{"formula": "clean m-HfO2(-111)", "case": "Si atom (in Br3Si; bonded to 3 Br, and to O of the surface) of reacted SiBr4 (split into Br3Si (on Hf and O) and Br (on Hf)), coverage 0.76 × 10¹⁴ cm⁻²", "xc": "r2SCAN+rVV10", "remark": "other products may be lower", "shortest bond length Si-Br [Å]": 2.18, "longest bond length Si-Br [Å]": 2.23, "bond length Si-O (to the surface) [Å]": 1.59, "height above the adsorbate-free surface's top heavy atom [Å]": 1.6}